| formula | space group | system | theory | remark | result |
|---|---|---|---|---|---|
| MgRh$_2$Pt | P4/mmm, #123 | neutral vacant rhodium site, 32-atom cell, from the pure elements | HSE06 hybrid DFT | doubtful: it includes the strain energy of another functional's geometry | defect formation energy 1.71 eV |
| Ti3AgTe6 | R-3 | (11-20) surface, 9.8 Å film | HSE12s | - | density of states within about 0.2 eV of the Fermi level 0.287 states/eV per atom |
| Ti3Co2Ga3 | P-62m | - | r2SCAN+rVV10 | - | volume 14.0 Å³ per atom |
| HfZrCS | P-6m2 | P substituting for S (next to 6 Hf), 1 in 8 | r2SCAN meta-GGA | - | substitution energy 0.84 eV |
| Ta5Nb2MoC8 | C2/m | Bi substituting for Ta (site 1 of 4), 1 in 10 | HSE06 hybrid DFT | - | density of states within about 0.4 eV of the Fermi level 0.283 states/eV per atom |
| SrAu$_2$ZnSn(100) slab | I$\bar{4}$m2, #119 | 8.8 Å film | r2SCAN meta-GGA | - | density of states within about 0.2 eV of the Fermi level 0.405 states/eV per atom |
| HfZr$_5$P$_6$ | C2/m, #12 | tantalum on the zirconium site (site 3 of 3), 1 in 15 | HSE06 hybrid DFT | - | substitution energy 2.07 eV |
| YIr$_4$Ge$_6$(100) slab | I$\bar{4}$2m, #121 | 9.9 Å film | PET-OMat-S (machine-learned potential) | - | surface energy 1.64 J/m² |
| CaAlSi | I4$_1$md, #109 | germanium on the silicon site, 1 in 10 | r2SCAN+SOC | doubtful: it includes the strain energy of another functional's geometry | substitution energy -0.25 eV |
| PdCu$_2$In | P4/mmm, #123 | neutral vacant indium site, 32-atom cell | GGA-PBEsol | - | density of states within about 0.4 eV of the Fermi level 0.331 states/eV per atom |
| Sr2GdO4 | Pbam | (010) surface, 15.1 Å film | HSE06 hybrid DFT | - | ionization potential 4.44 eV |
| Li35CoO36 | R-3m | - | r2SCAN+rVV10 | - | calculated widest gap near the Fermi level 0.792 eV; calculated gap between filled and empty levels 0.792 eV |
| wolframite-type scandium niobate | - | molybdenum on the niobium site, 1 in 4 | GGA-PBEsol | - | net spin moment of the cell 1 μB; largest spin moment on one atom 0.488 μB |
| BaIr$_2$(001) slab | P4$_3$32, #212 | 8.4 Å film | TASK | - | calculated band gap 0.00 eV |
| NbPd(110) slab | P4/mmm, #123 | 5.9 Å film | GGA-PBEsol | - | surface energy 2.40 J/m² |
| Sn2GeSi | P63mc | neutral Ge vacancy, 32-atom cell, from the pure elements | HSE06 hybrid DFT | doubtful: it includes the strain energy of another functional's geometry | defect formation energy 0.70 eV |